First-principles data

BaInGaO$_{4}$ (Imma) by r²SCAN+D4 (remark: doubtful: it includes the strain energy of another functional's geometry) → formation energy -2.2 eV per atom
Pd$_{5}$SnSe$_{2}$ (I4/mmm) by rev-vdW-DF2 (remark: doubtful: it includes the strain energy of another functional's geometry) → formation energy -0.3 eV per atom
BaScAuTe3 (P21/m) by LDA (remark: doubtful: it includes the strain energy of another functional's geometry) → formation energy -1.1 eV per atom
In4GaPAs4 (Cm) by SG4 → formation energy -0.2 eV per atom